Crystal & Theory & Remark & Ratio of maximum to minimum directional lattice thermal conductivity at 300 K from the Boltzmann transport equation with the r2SCAN functional & Smallest principal value of the lattice thermal conductivity tensor at 300 K from the Boltzmann transport equation with r²SCAN [W/(m·K)] & Isotropic average of the lattice thermal conductivity at 300 K at the r2SCAN level [W/(m·K)] \\
\hline
M-type gadolinium orthotantalate & Boltzmann equation in r²SCAN & without scattering by spins & 1.46 & 4.34 & 5.48 \\